Task: estimate the r²SCAN result for MgIr2B2 (space group Fddd).
Answer: R at λ = 450 nm 33 %, R at λ = 550 nm 45 %, R at λ = 633 nm 48 % and R at λ = 650 nm 49 %

Task: estimate the r²SCAN result for Ca2Au5Zn5 (space group Pmmm).
Answer: R at λ = 450 nm 62 %, R at λ = 550 nm 72 %, R at λ = 633 nm 77 % and R at λ = 650 nm 77 %

Q: What does r²SCAN give for Au6Al2Ge (space group C2/m)?
A: The R at λ = 450 nm is 66 %, the R at λ = 550 nm is 71 %, the R at λ = 633 nm is 74 % and the R at λ = 650 nm is 74 %.

Q: What does r²SCAN give for LiDySn (space group P6_3mc)?
A: The R at λ = 450 nm is 38 %, the R at λ = 550 nm is 49 %, the R at λ = 633 nm is 53 % and the R at λ = 650 nm is 53 %.